Compound & System & Functional & Remark & Activation free energy at 25 °C (largest rise from the reactants or any earlier minimum) [kJ/mol] & Decadic logarithm of the Eyring–Polanyi rate per bond in s⁻¹ at 25 °C with etchant at 1 mol dm⁻³ \\
\hline
F⁻-mediated splitting of MoO₂(OH)-OMoO₂OH (MoO₃ model cluster) at its Mo–O bond under aqueous conditions & 1 additional explicit water molecule(s), 1 M etchant, pathway starting with coordination of the new group to the metal & PBE0-D3(BJ)/SMD//B3LYP-D4 & this method missed its lab check; the metal has fewer neighbors than in many solids, so may react far more easily than its film; the metal may hold too few waters; with so few waters the barrier may be far off; ωB97M-V's barriers on metals are below measured ones; forms with a further bridge, which can be much lower, were left out & 23.8 & 8.6 \\